* InMe3 adsorbed on Ge(110), with one H on each top Ge atom, molecular adsorbate, areal density 0.74 nm⁻²: rev-vdW-DF2//r2SCAN+rVV10 (remark: not checked against measurements) adsorption energy (negative if bound) -0.44 eV
* wurtzite BeO with 25% Zn on the cation sublattice, no applied stress, one SQS realization with cell contents Be36Zn12O48: DFT-LDA (remark: not checked against measurements) k_t² 1.7 %
* a-In2O3, O atom (bonded to 4 In; 3.40 Å from the defect) at an O vacancy (charge +2; the missing O was bonded to 4 In; nearest metals In at 2.2 Å, In at 2.6 Å, In at 2.7 Å, In at 2.8 Å and In at 3.6 Å): r2SCAN meta-GGA (remark: not checked against measurements; a learned potential made the glass; includes a lasting rearrangement of the glass; without the cell's charged background, about 0.2 eV higher per unit of positive charge; with the core hole its sign may differ) ΔE_B(O 1s, initial state) with respect to the pristine-film O average -0.21 eV, O 1s binding energy shift in the initial-state approximation, relative to the same atom without the defect -0.20 eV
* F-43m GaAs host with mercury incorporated at 1.56% of the gallium lattice positions (3.4×10²⁰ cm⁻³), without spin-orbit coupling, periodic arrangement of neutral dopant atoms, undoped bulk r2SCAN cell dimensions: LAK on r2SCAN geometries (remark: the same calculation in HSE06 missed its lab check) shift of the absorption edge to higher energy 0.163 eV, m*_h,opt 0.460 m0, Drude plasma frequency 1.01 eV
* ZnO, O-site N adjacent to Zn-site Na, charge -1, spin 1/2, about C3v symmetry, nucleus: Na with 3 O at 2.16 to 2.17 Å and 1 N at 2.30 Å, part of the defect, 2.3 Å from the atom with the most spin: PBEsol on HSE06 geometries C_Q(²³Na) 4.00 MHz, net unpaired spin inside the atomic Voronoi polyhedron 0.032 electrons
* hydroxylated (101) face of α-cristobalite SiO2 with 4.9 OH nm⁻² present as single silanols, band of the bend of NH bonded to Mo and N (the lower in wavenumber of 2 such; one mode per cell) at the reacting site after the step O-MoCl4* + N2H4 → O-MoCl3(NHNH2)* + HCl (earlier: MoCl5 binds at O-H and loses Cl as HCl), 1.6 nm² per periodic cell: rev-vdW-DF2 (remark: such values missed their lab check in r2SCAN+rVV10; the product may have lower forms) harmonic frequency 722 1/cm
* gas-phase protolysis Hf(N(CH3)2)3Cp + HI → Hf(N(CH3)2)3I + CpH: transition-state theory with Eckart tunneling on ωB97M-V//ωB97X-D3(BJ) (remark: this method missed its lab check on rates; a far lower saddle may exist) log₁₀[k_∞(100 °C)/(cm³ molec⁻¹ s⁻¹)] -30.6, log₁₀[k_∞(200 °C)/(cm³ molec⁻¹ s⁻¹)] -27.1, log₁₀[k_∞(300 °C)/(cm³ molec⁻¹ s⁻¹)] -24.8, log₁₀[k_∞(400 °C)/(cm³ molec⁻¹ s⁻¹)] -23.2
* B at the coincidence interface of Ru(0001) with N-terminated wurtzite AlN(000-1), one solute atom per 0.76 nm², matched at 4:3 surface cells, rotated by 30°, AlN strained by 0.5% and 0.5%: r2SCAN meta-GGA (remark: not checked against measurements; an idealized interface, with no sites tried inside the AlN; includes a transfer of charge that parted faces wouldn't have) free-surface segregation energy from an interstitial site in bulk Ru (negative if bound), solute on the AlN fracture surface -4.24 eV